compound & space group & theory & remark & heat of formation [eV per atom] \\
\hline
Pb4CdS3Se2 & R3m, no. 160 & r²SCAN & - & -0.68 \\
intermetallic Bi2Pd & Fm-3m, no. 225 & r2SCAN+SOC & - & -0.16 \\
CdZn4SSe4 & I-4m2, no. 119 & r2SCAN+SOC & doubtful: it includes the strain energy of another functional's geometry & -0.84 \\
Sc2Zr3C4 (scandium zirconium carbide) & C2/m, no. 12 & PET-OMat-S (machine-learned potential) & - & -0.76 \\
intermetallic Nb5Ru6Pd & Immm, no. 71 & HSE06 & doubtful: it includes the strain energy of another functional's geometry & -0.40 \\
Sn2PtSe4S2 & C2/m & LAK & doubtful: it includes the strain energy of another functional's geometry & -0.38 \\
Na3LiCa4Tl4Sn4 & P-43m, no. 215 & optB88-vdW & doubtful: it includes the strain energy of another functional's geometry & -0.44 \\
Sc2Zr2N3 & C2/m & SOGGA & doubtful: it includes the strain energy of another functional's geometry & -1.76 \\